rhombohedral LaAlO3 in R-3c, Ca on La's site next to N on O's site, in its lowest form at each charge / HSE06 hybrid DFT (remark: rough, as the host's stress is far from linear; the supercell may bias an open shell's anisotropy; depends on the cell's size; it may have changed its form; not checked against measurements) / (+3/+2) charge transition level above the VBM at +1% strain under uniaxial stress along [100], most favorable defect orientation: 1.217 eV